| Formula | Space group | Case | Theory | Remark | Result |
|---|---|---|---|---|---|
| gaseous FeCl(CO)4 | - | name: tetracarbonylchloroiron | ωB97M-V//ωB97X-D3(BJ) | a ground state's spin is unsure | E(cation//cation) − E(cation//neutral) -0.29 eV |
| InGaZnO$_4$ in the amorphous state | - | O atom (bonded to 1 In, 1 Ga and 1 Zn; 3.04 Å from the defect) at interstitial H (charge -1; as H on metal; nearest metals Zn at 1.7 Å, In at 1.9 Å, Zn at 2.6 Å, Zn at 3.4 Å and Ga at 3.4 Å) | HSE06 on r2SCAN geometries | such values missed their lab check; a learned potential made the glass; usually not the lowest form at this charge | ¹⁷O quadrupolar coupling constant C_Q 3.74 MHz |
| bare CaO(100) | - | reaction Ca* + Hhfac(g) → Ca(hfac)* + H* (on O) at a top Ca atom (originally bonded to 5 O), 1.37 nm² cell | rev-vdW-DF2//r2SCAN+rVV10 | not checked against measurements | reaction energy of the ligand's uptake -2.68 eV |
| solute carbon at the asymmetric (10 $\bar{9}$ $\bar{1}$ 7)/(5 $\bar{1}$1 6 7) interface between two hcp ruthenium grains misoriented by 22° | - | lowest arrangement found, 6.75 solute atoms per nm² | DFT (r2SCAN) | - | nearest-neighbor C-Ru distance (shortest) 1.95 Å; avg. Bader charge (C solutes) -0.79 e; mean Voronoi cell volume of solute C 9.8 Å³ |
| hydrolysis of the Si–Br bond of SiH$_3$-Br in water | - | 3 further explicit waters, in pure water, associative path | ωB97M-V/SMD//B3LYP-D4 | this method missed its lab check; rough, as its top isn't a saddle | gas-phase electronic term ΔE‡_gas of the Gibbs energy of activation at 25 °C -8.7 kJ mol⁻¹; contribution of implicit solvation to the free energy of activation at 25 °C -3.9 kJ mol⁻¹; zero-point energy contribution to the Gibbs free energy of activation at 25 °C 2.9 kJ mol⁻¹; finite-temperature enthalpy correction to the Gibbs free energy barrier (without ZPVE) at 25 °C 5.2 kJ mol⁻¹; −TΔS contribution to ΔG‡ at 25 °C 25.8 kJ mol⁻¹ |
| silicon (Si) | P6$_3$/mmc, hexagonal | (11$\bar{2}$0) prismatic stacking fault, with a shift of 1/2[1-101] | PBEsol on r2SCAN geometries | not checked against measurements | planar fault energy 533 mJ/m² |
| Mo(NH)Cl$_4$* on the Mo/N-terminated β-Mo$_2$N(001) surface | - | - | r2SCAN+rVV10//rev-vdW-DF2 | the same calculation in rev-vdW-DF2 missed its lab check; some starts fell apart, so it may be short-lived | formation energy referenced to solid Mo and gas-phase HCl, NH$_3$ and H$_2$ -7.25 eV |
| gas-phase dissociation ZrCpMe⁺ → ZrCp⁺ + CH3 | - | - | ωB97M-V//ωB97X-D3(BJ) | not checked against measurements | dissociation energy at 0 K 2.74 eV |
| YGaI | P$\bar{3}$m1, trigonal | r2SCAN structure | HSE06 + Boltzmann transport with a constant mean free path | the same calculation in r2SCAN missed its lab check; without dispersion, so weakly bound layers or chains may lie too far apart; its Fermi surface is small, so slight doping could change this greatly; so anisotropic that a polycrystal's value can lie far from the mean | single-band carrier concentration at 295 K from the absolute value of the mean R$_H$ 0.369 ×10²² cm⁻³; carrier Hall mobility normalised to a mean free path of 1 nm at 295 K 1.04 cm²/(V s) |
| WC | P-6m2 | interstitial O, under 1 bar of O2, if no compound forms | PBEsol on rescaled r2SCAN geometries | not checked against measurements | log10 of the equilibrium concentration of dissolved O in atoms per host atom at 100 °C -34.4; log10 of the equilibrium concentration of dissolved O in atoms per host atom at 400 °C -21.5; log10 of the equilibrium concentration of dissolved O in atoms per host atom at 800 °C -15.5 |
| amorphous MoO$_3$ with 4.1 OH/nm² (model of the native oxide on Mo) | - | reaction Ru(C6H6)(chd) → Ru(C6H6)* + chd (Ru(C6H6)(chd) = (benzene)(1,3-cyclohexadiene)ruthenium), 1.46 nm² cell | HSE06-D3(BJ)//r2SCAN+rVV10 | r2SCAN+rVV10 missed its lab check on barriers; a lower path may exist; from a constrained structure, not a true saddle; one patch of a glass that a learned potential made | activation energy from the adsorbed state 1.93 eV; saddle-point energy relative to the isolated reactants 0.29 eV |
| Ge-doped monoclinic ZrO$_2$ (P21/c) with 6.25% of cation sites substituted | - | clamped to the polar phase's (001) plane at -3% biaxial strain, in its own lowest orientation, one quasi-random Zr30Ge2O64 cell | HSE06 on r2SCAN+rVV10 geometries | not checked against measurements | E$_{HOMO}$ − E$_{HOMO}$(polar Pca2_1 film), anion-aligned 0.04 eV; CBO with respect to the polar Pca21 film, aligned at the anions -0.30 eV |
| Co + Pb system (two neutral atoms in free space) | - | lowest electronic state found, relative to the separate atoms | scalar-relativistic MP2 | not checked against measurements; lacks spin-orbit coupling, which matters here; far from CCSD(T), as second order isn't enough | interatomic potential at 1.4 Å 27.65 eV; interatomic potential at 1.5 Å 15.38 eV; interatomic potential at 1.6 Å 8.720 eV |
| amorphous indium gallium zinc oxide with an atomic ratio of In:Ga:Zn = 2:2:1 | - | O atom (bonded to 2 In and 1 Zn; 1.62 Å from the defect) at interstitial H (charge -1; as a hydroxyl; nearest metals Ga at 2.3 Å, In at 2.5 Å, In at 2.7 Å, In at 2.9 Å and Zn at 3.2 Å) | LAK on r2SCAN geometries | such values missed their lab check; a learned potential made the glass; metals trap two of the electrons, and in HSE06 such forms are almost never as stable as charge +1 | ¹⁷O quadrupolar coupling constant C_Q 4.00 MHz |
| Si_Hf–V_O pair at the 180° (010) DW in polar o-phase HfO$_2$ (Pca2_1) | - | with the tetragonal pattern reversed and the polar layers in register, which is locally Pbca, charge 0, defect at (0, 0, 0) and (0.25, -0.25, 0.25) of the non-polar parent's cell, 3-fold O site, one defect per 53 Å² of wall | r2SCAN on r2SCAN+rVV10 geometries | not checked against measurements | defect–domain-wall binding energy (positive = attractive) -0.021 eV; magnitude of ΔE between the domains on either side of the wall 0.000 eV |
| Si3N4 | - | recoiling Si atom, β-Si3N4 structure, bonded to 4 N, 182-atom cell at 0 K, kicked along [-0.9 -0.1 1 -0.09], 56° from pointing at a bonded neighbour, on a line that passes 1.3 Å from the N atom 3.0 Å ahead | r2SCAN molecular dynamics | - | maximum kinetic energy of any atom other than the PKA at a recoil energy of 35.7 eV 3.7 eV; maximum kinetic energy of any atom other than the PKA at a recoil energy of 42.8 eV 3.7 eV; maximum kinetic energy of any atom other than the PKA at a recoil energy of 51.4 eV 4.0 eV; maximum kinetic energy of any atom other than the PKA at a recoil energy of 61.6 eV 4.4 eV; maximum kinetic energy of any atom other than the PKA at a recoil energy of 74 eV 4.8 eV; maximum kinetic energy of any atom other than the PKA at a recoil energy of 81 eV 7.5 eV |
| loss of one H atom from adsorbed HCO to the surface, forming CO* and H*, on Si-terminated NbSi$_2$(10$\bar{1}$2) | - | - | rev-vdW-DF2 | this method missed its lab check; the surface itself rearranges | E$_a$ from the adsorbed reactant 1.08 eV |
| (101) surface of α-cristobalite SiO$_2$ with 4.9 F/nm² | - | etch step (*O)2SiF2 + H(g) → (*O)SiHF2 + *O• (H• breaking the Si-O back bond, from the Si side; once the site has reacted with 1 HF), 1.63 nm² cell | r2SCAN+rVV10 | - | zero-point correction to the activation barrier from the adsorbed state 0.11 eV; zero-point energy correction to the transition-state energy, relative to the separated reactants 0.13 eV; zero-point energy contribution to the adsorption energy prior to reaction 0.03 eV |
| amorphous Al$_2$O$_3$ surface with an OH density of 7.2 nm⁻² | - | reaction [C4H12NSi]* + Mo(CO)6 → [C4H12NSi]Mo(CO)5* + CO at a full inhibitor layer of bis(dimethylamino)dimethylsilane (bound by SiMe2(NMe2)2 + H* → SiC4H12N* + C2H7N; 1.8 per nm²), less one molecule per cell,, 1.11 nm² cell, gas at 10 Pa | transition-state theory on ωB97M-V//r2SCAN+rVV10 | not checked against measurements; one patch of a glass that a learned potential made; the slab has a lower form; with estimated vibrations | log10 of the site-normalized net reaction rate in s⁻¹ at 150 °C, with competing channels neglected -10.3; log10 of the site-normalized net reaction rate in s⁻¹ at 250 °C, with competing channels neglected -8.5; log10 of the site-normalized net reaction rate in s⁻¹ at 350 °C, with competing channels neglected -7.2 |
| Cr_N defect in a freestanding h-BN monolayer | - | - | r2SCAN+rVV10 | such values missed their lab check | (+2/+1) charge transition level above the VBM -1.35 eV; ε(+2/+1) − E$_{vac}$ -7.39 eV; (+1/0) charge transition level above the VBM 1.08 eV; ε(+1/0) − E$_{vac}$ -4.96 eV; (0/-1) charge transition level above the VBM 3.95 eV; ε(0/-1) − E$_{vac}$ -2.09 eV |
| H diffusion toward the bulk at the Mo(110) surface | - | 1.8 H atoms/nm², from its most stable site up to 2.15 Å deep to that 2.15 to 4.3 Å deep | rev-vdW-DF2 | - | overall activation barrier E$_a$ (not ZPE-corrected) 0.25 eV; ZPE correction to the activation energy -0.03 eV; attempt frequency at 300 °C 1.1e+13 s⁻¹ |
| amorphous indium gallium zinc oxide with an atomic ratio of In:Ga:Zn = 1:1:2 | - | hydroxyl's O at interstitial H (charge +1) | HSE06 ΔSCF on r2SCAN geometries | a learned potential made the glass; some sites include a lasting rearrangement of the glass | O 1s binding energy shift scatter (1σ, 23 sites) 0.39 eV |
| V + Rh system (two neutral atoms in free space) | - | lowest electronic state found, relative to the separate atoms | scalar-relativistic PBE0 | not checked against measurements | interatomic potential at 1.2 Å 34.63 eV; interatomic potential at 1.3 Å 18.65 eV; interatomic potential at 1.4 Å 8.880 eV; interatomic potential at 1.5 Å 3.165 eV; interatomic potential at 1.6 Å -0.051 eV; interatomic potential at 1.8 Å -2.546 eV |
| Zn(C$_2$H$_5$)F(ads) → Zn(C$_2$H$_5$)(ads) + F(ads) on the Rh(111) surface | - | - | rev-vdW-DF2 | this method missed its lab check | E$_a$ from the adsorbed reactant 0.23 eV; transition-state energy referenced to the vapor-phase reactant -1.06 eV |